Q: What does r²SCAN+U give for IrNiKF6 (Imma, #74)?
A: The net magnetic moment is 0.00 μB/atom.

Task: estimate the r2SCAN result for Rh2Ta4N (Fd-3m, #227).
Answer: net magnetic moment 0.23 μB/atom

Q: What does r²SCAN+rVV10 give for Ba2AlCrTe5 (Cmc21)?
A: The net magnetic moment is 0.00 μB/atom.

Task: estimate the r²SCAN+U result for Tl-2234 (Cu4Ca3Ba2Tl2O12).
Answer: net magnetic moment 0.00 μB/atom

Task: estimate the r²SCAN+U result for PuB3F12 (P63/m, #176).
Answer: net magnetic moment 0.31 μB/atom

Task: estimate the r2SCAN result for Na2Ag(CO3)2 (P21/c).
Answer: net magnetic moment 0.00 μB/atom

Q: What does r2SCAN give for In8IrCe2 (P4/mmm, #123)?
A: The net magnetic moment is 0.00 μB/atom.

Task: estimate the r²SCAN+U result for Ni5Li7O12 (C2, #5).
Answer: net magnetic moment 0.00 μB/atom